compound; symmetry; method; frequency ω of the strongest infrared-active mode [1/cm]; intensity of the strongest IR band [km/mol]; total infrared intensity [km/mol]; maximum polar LO phonon wavenumber [1/cm]
BiCuS3Sr; No. 62; r²SCAN; 132; 737; 2865; 299
Ba2BiLuO6; No. 148; r²SCAN; 555; 2129; 8192; 647
tungsten tetrachloride (WCl4); No. 2; r²SCAN+U+rVV10 and HSE06; 354; 299; 726; 395
CaCoO7P2; No. 2; r²SCAN+U and HSE06; 1131; 1181; 7518; 1242
RbDyZnTe3; Cmcm; r²SCAN+rVV10 and r²SCAN; 106; 241; 801; 196
Na6MnS4; P63mc; r²SCAN and HSE06; 195; 428; 2349; 338
YAM (Y4Al2O9); No. 14; r²SCAN; 763; 921; 11586; 926
anti-Ruddlesden–Popper Bi2Ca4O; -; r²SCAN+rVV10 and r²SCAN; 328; 1809; 3812; 374
CaMn(HAsO4)2·2H2O; No. 2; r²SCAN+U+rVV10 and HSE06; 2972; 3872; 19238; 3666
Ag2F6Mn; No. 147; r²SCAN+U and HSE06; 568; 1395; 2518; 659
AlF9In2; No. 150; r²SCAN; 598; 1616; 3630; 721
Ca2PdF6; Cmce; r²SCAN; 332; 571; 2318; 576
antiperovskite Ca3NSb; -; r²SCAN; 322; 4253; 5041; 428
MgCdS2; P3m1; r²SCAN; 325; 497; 1320; 389
NdBO3; Pnma; r²SCAN; 1287; 1159; 3951; 1412
Ag2Ba2F2STe; No. 99; r²SCAN; 198; 489; 2112; 333